## KNaIn2Te4 [I-4]
HSE06 results
calculated least direct gap: 1.74 eV

## RhSb3 [Im-3]
HSE06 results
calculated least direct gap: 0.13 eV

## F6NaTlZn2 [Pmc2_1]
HSE06 results
calculated least direct gap: 5.38 eV

## AgBI4 [P-42c]
HSE06 results
calculated least direct gap: 3.68 eV